Computed values

InScLa2O6 in R-3 was studied in SevenNet-0+D3(BJ) (machine-learned potential), where its mean atomic volume equals 14 Å^3/atom.
Bi2Ni in C2/m (at p = 0.5 GPa) was studied in WC, where its electronic density of states near the Fermi level (within about 0.2 eV) equals 0.456 states/eV per atom.
Within HSE06 hybrid DFT, InZnZrHf in I4/mmm (at p = 10 GPa) is found to have a softest optical mode frequency at q = 0 (negative if unstable) of 89.34 cm⁻¹.
Within DFT (PBEsol), RbCs2SbF6 in Fm-3m (remark: without LO-TO splitting) is found to have a highest phonon wavenumber at q = 0 (without LO–TO splitting) of 452 cm⁻¹.
Within DFT (PBEsol), Pt2Nb in Immm (sheared by +4.5% between the [100] and [001] axes) is found to have an electronic density of states near the Fermi level (within about 0.2 eV) of 0.534 states/eV per atom, an average electron speed at the Fermi level of 6.255 10⁵ m/s, an elastic strain energy of 8.189 meV atom⁻¹ and a shearing stress (τ) of 3.724 GPa.
Within MACE-MPA-0 (machine-learned potential), ScZn3 in Pm-3m is found to have an E_f of -0.3 eV atom⁻¹.
chalcopyrite GaAgSe2 was studied in DFT-LDA, where its theoretical energy band gap equals 0.2 eV. When it is measured, the band gap is 1.83 eV (chalcopyrite, 300 K).
Within MACE-MPA-0 (machine-learned potential), SnAg2Cu2Sb in P4mm is found to have a softest optical mode frequency at q = 0 (negative if unstable) of 56.30 cm⁻¹.
Within r2SCAN meta-GGA, Heusler InNi2Zr in Fm-3m is found to have a mean atomic volume of 15 Å^3/atom.
Within HSE06 hybrid DFT, SiO2 in Cc ((010)-plane biaxial strain: +0.8%) is found to have a theoretical energy band gap of 7.5 eV. When unstrained SiO2 (phase not stated) is measured, the band gap is 9.0 eV (indirect).
Within TPSS, HgCd3S3Te in P3m1 is found to have a theoretical energy band gap of 0.0 eV.
Au3Fe in I4/mmm was studied in DFT (PBEsol) (remark: without LO-TO splitting), where its highest phonon wavenumber at q = 0 (without LO–TO splitting) equals 176 cm⁻¹.
MoNbZr2N4 in Pmm2 was studied in DFT (PBEsol) (remark: without LO-TO splitting), where its highest phonon wavenumber at q = 0 (without LO–TO splitting) equals 667 cm⁻¹.
Within DFT (PBEsol), Sn3InAg4Sb4 in Pm is found to have a mean atomic volume of 23 Å^3/atom.
ZnCdMg2Te4 in Cm was studied in MACE-MPA-0+D3(BJ) (machine-learned potential), where its polycrystalline shear modulus in the Voigt-Reuss-Hill approximation equals 12.98 GPa, its Hill-averaged Young's modulus equals 35.30 GPa, its highest zone-center phonon frequency of the computed cell equals 255.7 cm⁻¹, its mixing energy relative to Cd3ZnTe4 and Mg3ZnTe4 in the Cm structure equals 7.595 meV atom⁻¹, its isotropic Poisson ratio (VRH) equals 0.360 and its polycrystalline longitudinal elastic wave velocity vl equals 3.556 km/s.
Within DFT-LDA, AuBa2Si in R3m is found to have an E_f of -0.5 eV atom⁻¹.